{"formula": "P-doped (10-11)[1-210] symmetric tilt GB in hcp Ru", "case": "area per solute atom of 0.66 nm²", "xc": "RPBE", "remark": "the same calculation in r2SCAN missed its lab check", "E_seg at the most favorable segregation site, relative to a substitutional site in bulk Ru (negative if bound) [eV]": -1.05}